BeZnGe2As4 [I-42m] was studied in PET-OMAD-S (machine-learned potential) (remark: without LO-TO splitting), where its ω_max(Γ) equals 532 cm⁻¹.
Within DFT (PBEsol), Ca4P2HI [R-3m] (remark: without LO-TO splitting) is found to have an ω_max(Γ) of 675 cm⁻¹.
Within DFT (PBEsol), TiAl [Pm-3m] (keeping the FeAl lattice) (remark: without LO-TO splitting) is found to have an ω_max(Γ) of 483 cm⁻¹.
Within DFT (PBEsol), Ba2NF [R-3m] (+0.8% biaxial strain in the (0001) plane) (remark: without LO-TO splitting) is found to have an ω_max(Γ) of 379 cm⁻¹.
Within DFT-LDA, gamma-GaSe [R3m] (+2% strain applied along the [1-100] axis) (remark: without LO-TO splitting) is found to have an ω_max(Γ) of 308 cm⁻¹. When unstrained GaSe (γ, R3m) is measured, the highest zone-centre phonon is 307.4 cm⁻¹ (single crystal, 298 K, A1 mode, Raman scattering).
CaGaPO [P3m1] was studied in DFT (PBEsol) (remark: without LO-TO splitting), where its ω_max(Γ) equals 537 cm⁻¹.
Rb2PtF4Cl2 [I4/mmm] was studied in PET-MAD-S 1.6 (machine-learned potential) (remark: without LO-TO splitting), where its ω_max(Γ) equals 560 cm⁻¹.
Within HSE06 hybrid DFT, MgCd4O5 [I-4] (-2.25% uniaxial strain along [001], other dimensions held) (remark: without LO-TO splitting) is found to have an ω_max(Γ) of 530 cm⁻¹.
Pt8Ag [I4/mmm] (on the lattice of Pt8Cu) was studied in GFN1-xTB (tight binding) (remark: without LO-TO splitting), where its ω_max(Γ) equals 167 cm⁻¹.
PdNi2AgSn2 [Cmmm] (+2.4% (100) biaxial strain, out-of-plane dimension fixed) was studied in r2SCAN meta-GGA (remark: without LO-TO splitting), where its ω_max(Γ) equals 213 cm⁻¹.
Mn2CoSn [F-43m] (-2.4% strain applied along the [111] axis) was studied in r2SCAN meta-GGA (remark: without LO-TO splitting), where its ω_max(Γ) equals 266 cm⁻¹.
Within PET-OMAD-S+D3(BJ) (machine-learned potential), In2AlP2As [I-4m2] (+1.6% (001) biaxial strain, out-of-plane dimension fixed) (remark: without LO-TO splitting) is found to have an ω_max(Γ) of 390 cm⁻¹.
Na2NiZnO4 [P2/m] (-2.4% strain applied along the [100] axis) was studied in r2SCAN meta-GGA (remark: without LO-TO splitting), where its ω_max(Γ) equals 560 cm⁻¹.
IrPdNi2Ge2 [P4mm] was studied in MACE-MPA-0 (machine-learned potential) (remark: without LO-TO splitting), where its ω_max(Γ) equals 265 cm⁻¹.
Ni3Si [Pm-3m] was studied in GFN1-xTB (tight binding) (remark: without LO-TO splitting), where its ω_max(Γ) equals 159 cm⁻¹.
stannite Cu2ZnGeS4 [I-42m] (+2.4% uniaxial strain along [001]) was studied in DFT-LDA (remark: without LO-TO splitting), where its ω_max(Γ) equals 372 cm⁻¹.